crystal & space group & case & functional & remark & result \\
\hline
MgO & Fm-3m & Rh on Mg's site, in its lowest form at each charge & HSE & not checked against measurements & isotropic principal value of the elastic dipole (positive if it expands the crystal) (charge +1, Fermi level at the valence band top) 0.7 eV \\
indium(III) phosphide & - & W incorporated on the In sublattice, lowest-energy configuration for each charge state & HSE & - & isotropic principal value of the elastic dipole (positive if it expands the crystal) (charge +1, Fermi level at the valence band top) -3.2 eV \\
zinc-blende boron monoarsenide & - & Cr interstitial, lowest-energy state along the hop path & r²SCAN & not checked against measurements & isotropic principal value of the elastic dipole (positive if it expands the crystal) (charge +1, Fermi level at the valence band top) 13.1 eV \\
bcc elemental iron & Im$\bar{3}$m & Cr at a substitutional site & GGA-PBEsol & the same calculation in RPBE missed its lab check & isotropic principal value of the elastic dipole (positive if it expands the crystal) 2.0 eV \\
nickel & - & C interstitial, lowest-energy state along the hop path & RPBE & this method missed its lab check & isotropic principal value of the elastic dipole (positive if it expands the crystal) 8.3 eV \\
fluorite calcium difluoride & - & Mg interstitial, lowest-energy state along the hop path & r²SCAN & a rival form or path lies close; not checked against measurements & isotropic principal value of the elastic dipole (positive if it expands the crystal) (charge +2, Fermi level at the valence band top) 8.9 eV \\
gallium(III) antimonide & - & Ti incorporated on the Ga sublattice, lowest-energy configuration for each charge state & DD-r2SCAN & not checked against measurements & isotropic principal value of the elastic dipole (positive if it expands the crystal) (charge -1, Fermi level at the valence band top) 3.1 eV \\
niobium metal & - & P at a substitutional site & RPBE & the same calculation in PBEsol missed its lab check & isotropic principal value of the elastic dipole (positive if it expands the crystal) -7.4 eV \\